DFT results

crystal & space group & system & functional & result \\
\hline
La4PtNi2Pd & Pmm2 & - & r²SCAN & density of states N(E) averaged over approximately E$_{F}$ ± 0.2 eV 0.780 states/eV per atom \\
Hf$_{2}$TiRu intermetallic & P4/mmm & (001)-plane biaxial strain: +1.5% & PBEsol & density of states N(E) averaged over approximately E$_{F}$ ± 0.2 eV 1.391 states/eV per atom; mean carrier speed at the Fermi energy 2.853 10⁵ m/s; ⟨σ$_{∥}$⟩ (tension positive) 3.314 GPa \\
V$_{8}$W intermetallic & I4/mmm & - & vdW-DF3-opt1 & density of states N(E) averaged over approximately E$_{F}$ ± 0.2 eV 1.509 states/eV per atom \\
niobium metal & Cccm & - & LDA (VWN) & density of states N(E) averaged over approximately E$_{F}$ ± 0.2 eV 1.102 states/eV per atom \\